According to rev-vdW-DF2, the reaction Ir(C2H4)2(Cp)* → Ir(C2H4)2* + (Cp)* on Ir(211) (remark: the saddle has no imaginary mode on a rigid slab; it probably has a faster way to split) has a d(Ir–C) at the transition state for the bond being cleaved of 2.44 angstrom, a total net Bader charge of the adsorbed species in the TS geometry of -0.32 e and a ZPVE correction to the forward barrier height of -0.02 eV.